Calculated properties

| Compound | Space group | Functional | Computed band gap [eV] |
|---|---|---|---|
| Mg8MoCd7GaSn15As32 | #1 | HSE | 0.64 |
| Rb2Sb3 | Fmmm | HSE | 0.34 |
| ordered NbHg0.5Zn2.5 | #123 | HSE | 0.00 |
| ZnAl2GeAs4 | #36 | DD-r2SCANH with spin-orbit coupling | 0.81 |
| Ba2GaTaO6 | #225 | DD-r2SCANH with spin-orbit coupling | 6.28 |
| CaCd(AsO4)(OH) | #19 | HSE | 4.41 |
| Rh2InPb | #225 | r²SCAN | 0.00 |
| BeNiO3 | #148 | HSE | 2.74 |
| HgBe3Te4 | #115 | G0W0 with spin-orbit coupling | 1.84 |
| AgInSnSe2S2 | #74 | an optimally tuned hybrid with spin-orbit coupling | 1.18 |
| Ag2MgSn3Se4S4 | #12 | r²SCAN | 0.50 |
| BaAg2SiTe4 | #121 | r2SCAN+rVV10 | 0.22 |